{"compound": "Ti2CBi", "space_group": "R-3m", "method": "r2SCAN", "calculated electronic band gap E_g with SOC included [eV]": 0.00}
{"compound": "NbFeAl2", "space_group": "P4/mmm", "method": "r2SCAN", "elastic stiffness C11 [GPa]": 284, "elastic stiffness C12 [GPa]": 72.2, "elastic stiffness C13 [GPa]": 97.3, "elastic stiffness C33 [GPa]": 226, "elastic stiffness C44 [GPa]": 121, "elastic stiffness C66 [GPa]": 89.5}
{"compound": "TaCu2SmSr2O8", "space_group": "P4/mmm", "method": "r2SCAN", "incompressibility [GPa]": 151}
{"compound": "Al3AuMg3Si2", "space_group": "P-62m", "method": "r2SCAN", "incompressibility [GPa]": 89}
{"compound": "Zr2Cu3Al", "space_group": "P63/mmc", "method": "r2SCAN", "spectral extent of optical hyperbolicity [eV]": 0.00, "avg. Im ε_inter for λ from 800 to 2500 nm": 41}
{"compound": "ordered Cs1.5Rb0.5TeO4", "space_group": "P-3m1", "method": "r2SCAN", "V/N [Å^3/atom]": 23}
{"compound": "C18H14MnN8O4", "space_group": "P-1", "method": "r2SCAN+rVV10", "number of electrons in occupied 2p states per N atom": 3.6, "band center ε_2p − E_VBM of occupied N states [eV]": -4.68, "number of electrons in occupied 1s states per H atom": 0.6, "band center ε_1s − E_VBM of occupied H states [eV]": -6.25}
{"compound": "Ga2In2Au4Sr3", "space_group": "P-3m1", "method": "r2SCAN", "electronic density of states at the Fermi level N(E_F) [per eV per atom]": 0.53}